[DFT (PBEsol)] orthorhombic Co2TiAg (space group Pmm2) (remark: doubtful): average nearest-neighbour interatomic distance = 2.505 Å, length of lattice vector b = 3.985 Å
[DFT (PBE)] ZnPb2O3, two-dimensional crystal: E_vac − E_VBM = 4.11 eV
[PW91] NbSe2, two-dimensional crystal: near-Fermi-level density of states (DOS, window half-width ≈ 0.2 eV) = 0.702 states/eV per atom
[DFT (PBEsol)] cubic TiOsTe (space group F-43m): CBM effective mass = 0.20 m₀
[DFT (PBEsol)] tetragonal Ge2Si (space group I-4m2), -1% biaxial strain in the (001) plane: ΔE vs. the undeformed cell = 2.131 meV atom⁻¹, ⟨σ∥⟩ (tension positive) = -1.517 GPa
[PET-MAD-S 1.6+D3(BJ) (machine-learned potential)] monoclinic W2MoS5Se (space group Cm), -1% uniaxial strain along [010]: ΔE vs. the undeformed cell = 1.228 meV atom⁻¹, σ (uniaxial, tension positive) = -2.219 GPa
[PET-OMAD-S (machine-learned potential)] phenacite-type Ge3N4, +2.25% uniaxial strain along [1-100]: volume = 12.5 Å³ per atom
[PET-OMat-S (machine-learned potential)] orthorhombic NaScBi2As2 (space group Pmm2): E_form = -0.39 eV per atom